Computed values

Crystal & Space group & Case & Theory & Superconducting temperature with 0.05 holes per atom [K] & Superconducting temperature by anisotropic theory with 0.05 holes per atom [K] & Electron-phonon coupling λ with 0.05 holes per atom & Logarithmic mean energy of the phonons that couple with 0.05 holes per atom [meV] \\
\hline
orthorhombic zinc diarsenide (ZnAs$_2$) & Pna2$_1$ & carriers: holes, per-atom: 0.05 & DFT-PBEsol & 5.6 & 6.3 & 0.74 & 13.0 \\